Computed values

[r²SCAN] ZrTaSi2 (space group Pmm2, #25), pressure: 2.5 GPa: mean atomic volume = 16.5 Å³/atom